RPBE run on grain-boundary diffusion of Nb along the (10-11)[1-210] symmetric tilt boundary of hcp Ru (remark: the same calculation in r2SCAN missed its lab check) finished: ΔE for moving the solute from its most stable bulk Ru site to the segregation site (negative = downhill) = -0.37 eV